Calculations on Hf on Si's site in beta-Si3N4 (P63/m) (charge -1, spin 1/2, about Cs symmetry, nucleus: Si with 4 N at 1.67 to 1.77 Å, 2.95 Å from the atom with the most spin) with hybrid DFT (HSE06) (remark: the isotropic part lacks core polarization) yield a smallest-magnitude principal value of the ²⁹Si hyperfine tensor of -16.4 MHz, a ²⁹Si hyperfine parameter A2 (principal values ordered by magnitude) of -16.9 MHz and a silicon-29 hyperfine interaction along the principal axis of strongest coupling of -18.8 MHz.
Calculations on interstitial Zn in diamond cubic Si (Fd-3m) (charge +1, spin 1/2, about Td symmetry, nucleus: Si with 4 Si at 2.35 to 2.36 Å, 4.54 Å from the atom with the most spin, mean of 12 alike) with hybrid DFT (HSE06) (remark: probably depends on the cell's size; the isotropic part lacks core polarization) yield a smallest-magnitude principal value of the ²⁹Si hyperfine tensor of -2.06 MHz, a ²⁹Si hyperfine parameter A2 (principal values ordered by magnitude) of -2.18 MHz and a silicon-29 hyperfine interaction along the principal axis of strongest coupling of -4.93 MHz.
Calculations on As_{Si}–V_{C} in 4H-silicon carbide (P6₃mc) (4H polytype, charge 0, spin 1/2, on the hexagonal site of Si and the quasi-cubic site of C, about Cs symmetry, nucleus: Si with 4 C at 1.88 to 1.90 Å, 3.06 Å from the atom with the most spin, mean of 2 alike) with hybrid DFT (HSE06) (remark: the isotropic part lacks core polarization) yield a smallest-magnitude principal value of the ²⁹Si hyperfine tensor of -25.3 MHz, a ²⁹Si hyperfine parameter A2 (principal values ordered by magnitude) of -25.4 MHz and a silicon-29 hyperfine interaction along the principal axis of strongest coupling of -33.9 MHz.
Calculations on C_{Si}–V_{Si} in α-quartz silica (charge -3, spin 1/2, about C1 symmetry, nucleus: Si with 4 O at 1.60 to 1.62 Å, part of the defect, 4.0 Å from the atom with the most spin) with hybrid DFT (HSE06) (remark: HSE06, which gave the structure, may spread the hole too far; the isotropic part lacks core polarization) yield a smallest-magnitude principal value of the ²⁹Si hyperfine tensor of 0.20 MHz, a ²⁹Si hyperfine parameter A2 (principal values ordered by magnitude) of 0.28 MHz and a silicon-29 hyperfine interaction along the principal axis of strongest coupling of -0.39 MHz.
With hybrid DFT (HSE06), we obtain for a Hᵢ center in Si₂N₂O (disilicon dinitride oxide) (Cmc2₁) (charge 0, spin 1/2, about Cs symmetry, nucleus: Si with 1 O at 1.62 Å and 3 N at 1.72 to 1.73 Å, 3.32 Å from the atom with the most spin, mean of 2 alike) (remark: this charge is never the stable one; the isotropic part lacks core polarization) a smallest-magnitude principal value of the ²⁹Si hyperfine tensor of 0.06 MHz, a ²⁹Si hyperfine parameter A2 (principal values ordered by magnitude) of 1.14 MHz and a silicon-29 hyperfine interaction along the principal axis of strongest coupling of 1.28 MHz.
With hybrid DFT (HSE06), we obtain for B on Ge's site next to interstitial H in zinc-blende SiGe (F-43m) (an ordered alloy, charge -1, spin 1/2, about C3v symmetry, nucleus: Si with 4 Ge at 2.40 to 2.41 Å, 6.79 Å from the atom with the most spin, mean of 3 alike) (remark: this charge is never the stable one; probably depends on the cell's size; rough, as it's sensitive to the k-mesh; the isotropic part lacks core polarization) a smallest-magnitude principal value of the ²⁹Si hyperfine tensor of -8.82 MHz, a ²⁹Si hyperfine parameter A2 (principal values ordered by magnitude) of -8.82 MHz and a silicon-29 hyperfine interaction along the principal axis of strongest coupling of -8.90 MHz.